crystal  space group  method  result
tetragonal La2Ni4AuSi3  P-4m2, No. 115  r2SCAN meta-GGA  electrons per atom (filled shells, Au 5d) 9.6; band centre from the Fermi level (filled shells, Au 5d) -5.24 eV; electrons per atom (filled shells, Si 3p) 3.1; band centre from the Fermi level (filled shells, Si 3p) -3.20 eV
tetragonal FeNi3Zn2  P4/mmm, No. 123  r2SCAN meta-GGA  permittivity at 633 nm (ε1) -8.4; permittivity at 633 nm (ε2) 18
orthorhombic lead sesquioxide  Cmcm, No. 63  r²SCAN+rVV10  hole mass (along a) 1.2 m_e; hole mass (along c) 1.6 m_e; hole mass (along b) 4.6 m_e
Pb5SeS4  I4/mmm  HSE06 hybrid DFT  calculated least direct gap 0.73 eV; calculated band gap with spin-orbit coupling 0.23 eV; calculated least direct gap with spin-orbit coupling 0.23 eV